HSE06 gives V5Si (100) (Cmmm, No. 65) (4.1 Å thick film) a density of states within about 0.2 eV of the Fermi energy of 0.794 states/eV per atom.
LDA predicts that Zr3GeO (100) (Cmcm, No. 63) (5.3 Å thick film) has a density of states within about 0.2 eV of the Fermi energy of 0.644 states/eV per atom.
r2SCAN+SOC gives the (110) surface of Ba3MgAg2 (P4/mmm) (11.4 Å film) a density of states within about 0.2 eV of the Fermi energy of 1.098 states/eV per atom.
r²SCAN predicts that the (110) surface of Ca2LaCu (P4mm) (7.6 Å film) has a density of states within about 0.2 eV of the Fermi energy of 1.153 states/eV per atom.
optB88-vdW gives CaZnSn (110) (F-43m, No. 216) (9.3 Å thick film) (remark: doubtful) a density of states within about 0.2 eV of the Fermi energy of 0.115 states/eV per atom.
mBEEF gives a (110) film of Sr4Mg3Zn2 (about 8 Å thick (on the ordered crystal's own axes)) a density of states within about 0.2 eV of the Fermi energy of 0.924 states/eV per atom.
r2SCAN+SOC gives La2Au (001) (Pnma, No. 62) (9.4 Å thick film) a density of states within about 0.2 eV of the Fermi energy of 1.180 states/eV per atom.
PBEsol predicts that the (100) surface of ReGa3 (P42/mnm) (6.5 Å film) has a density of states within about 0.2 eV of the Fermi energy of 0.528 states/eV per atom.
optB88-vdW gives ZrTaSi (100) (P4/nmm, No. 129) (9.5 Å thick film) a density of states within about 0.2 eV of the Fermi energy of 0.869 states/eV per atom.
HSE06 gives a slab model of the (001) surface of Zn3In (about 8 Å thick, with lead in place of the outermost indium) (remark: doubtful) a density of states within about 0.2 eV of the Fermi energy of 0.170 states/eV per atom.
PBEsol gives TiIrAu (C2/m, No. 12) a density of states within about 0.2 eV of the Fermi energy of 0.604 states/eV per atom, a Hill shear modulus of 68.43 GPa, a Hill Young's modulus E_H of 185.0 GPa, an isotropic Poisson ratio (VRH) of 0.351, a polycrystalline longitudinal sound velocity of 4.372 km/s and a transverse elastic wave velocity in the polycrystal of 2.093 km/s.
r²SCAN predicts that a slab model of the (11-20) surface of Ba2AgSi (~9 Å thick, indexed on the ordered crystal's axes) (remark: doubtful: a missing or small moment may come from starting with too little spin, or none) has a density of states within about 0.2 eV of the Fermi energy of 0.623 states/eV per atom.
PBEsol predicts that Mn3C2 (0001) (R-3c, No. 167) (8.8 Å thick film) has a density of states within about 0.2 eV of the Fermi energy of 0.872 states/eV per atom, a degree of spin polarisation around E_F of -21.24 % and a largest local spin magnetic moment μ_spin of 2.043 μB.
r2SCAN+rVV10 predicts that the (110) surface of Nb8In (I4/mmm) (6.9 Å film) has a density of states within about 0.2 eV of the Fermi energy of 1.382 states/eV per atom.
r²SCAN predicts that CaNbRh2 (110) (P4/mmm, No. 123) (4.4 Å thick film) has a density of states within about 0.2 eV of the Fermi energy of 0.782 states/eV per atom.
r²SCAN gives Pt4Ni5 (100) (I4/mmm, No. 139) (15.6 Å thick film) a density of states within about 0.2 eV of the Fermi energy of 0.964 states/eV per atom, a degree of spin polarisation around E_F of -60.88 % and a largest local spin magnetic moment μ_spin of 1.033 μB.
vdW-DF3-opt2 predicts that the (100) surface of NbPd4 (I4/m) (9.4 Å film) has a density of states within about 0.2 eV of the Fermi energy of 0.681 states/eV per atom.
r²SCAN predicts that Mn5Fe (Cmmm, No. 65) (remark: doubtful) has a density of states within about 0.2 eV of the Fermi energy of 0.772 states/eV per atom, a degree of spin polarisation around E_F of -8.55 % and a largest local spin magnetic moment μ_spin of 2.858 μB.
HSE03 gives TiV2C2 (11-20) (R-3m, No. 166) (5.9 Å thick film) a density of states within about 0.2 eV of the Fermi energy of 0.384 states/eV per atom.
MS-B86bl gives HfTiN (001) (C2/m, No. 12) (19.4 Å thick film) a density of states within about 0.2 eV of the Fermi energy of 0.756 states/eV per atom.
HSE06 predicts that fcc Ag (311) (12.2 Å thick film) has a density of states within about 0.2 eV of the Fermi energy of 0.218 states/eV per atom.
r2SCAN+SOC predicts that Ta2NbRu2Cu (P4mm, No. 99) has a density of states within about 0.2 eV of the Fermi energy of 0.631 states/eV per atom.
r2SCAN+D3(BJ)-ATM+SOC predicts that V6Au (10-10) (R-3, No. 148) (16.1 Å thick film) has a density of states within about 0.2 eV of the Fermi energy of 1.024 states/eV per atom.
LDA predicts that Zr6MoAg (C2/m) has a density of states within about 0.2 eV of the Fermi energy of 1.065 states/eV per atom.
r2SCAN-L gives Ir3Se2Te4 (C2/m) a density of states within about 0.2 eV of the Fermi energy of 0.193 states/eV per atom.
r²SCAN gives CoNi2Zn (110) (P4/mmm, No. 123) (7.1 Å thick film) a density of states within about 0.2 eV of the Fermi energy of 0.680 states/eV per atom, a degree of spin polarisation around E_F of -51.42 % and a largest local spin magnetic moment μ_spin of 2.101 μB.
HSE06 gives PdPtGe (P4/nmm, No. 129) a density of states within about 0.2 eV of the Fermi energy of 0.124 states/eV per atom.
r²SCAN gives the (010) surface of Ba2Cu2BiS5 (C2/m) (6.0 Å film) a density of states within about 0.2 eV of the Fermi energy of 0.509 states/eV per atom.
LDA gives Ti4C3Bi (11-20) (R-3m, No. 166) (6.3 Å thick film) a density of states within about 0.2 eV of the Fermi energy of 0.694 states/eV per atom.
HSE06 gives Zr2AgAl2 (100) (P4/mbm, No. 127) (9.9 Å thick film) a density of states within about 0.2 eV of the Fermi energy of 0.493 states/eV per atom.
MS0 gives a slab model of the (10-10) surface of Y2Pt4InAl (~8 Å thick) a density of states within about 0.2 eV of the Fermi energy of 0.465 states/eV per atom.
r²SCAN gives Y5Pd4In (110) (P4/mmm, No. 123) (9.9 Å thick film) (remark: doubtful) a density of states within about 0.2 eV of the Fermi energy of 0.671 states/eV per atom.